Simulation summary

SiO2 on strained Si0.75Ge0.25(110), lattice-matched in-plane to Si, Si dangling bond (backed by three Si, a centre of the Pb family) near the interface, 0.9 Å into the Si0.75Ge0.25 from interface 1, total charge 0, reaction: Si-H + HF → Si-F + H2 by r2SCAN + harmonic transition-state theory (remark: one path at one site in one model; only H's modes are counted; no tunnelling; not checked against measurements) => forward-rate isotope ratio, H over D, at T = 125 °C 3.5, forward-rate isotope ratio, H over D, at T = 400 °C 2.4, k_r,H/k_r,D at 125 °C 2.1, k_r,H/k_r,D at 400 °C 2.1
wurtzite AlN (P63mc), Si on Al's site next to Ti on Al's site, charge -1, spin 3/2, about C1 symmetry, nucleus: Ti with 4 N at 2.07 to 2.24 Å, part of the defect and with the most spin by DD-PBE0 on HSE06 geometries (remark: transition-metal guests' couplings missed their lab check; the orbital term is left out, and may be large) => axial component of the ⁴⁷Ti hyperfine tensor, (A∥ − a_iso)/2 -1.82 MHz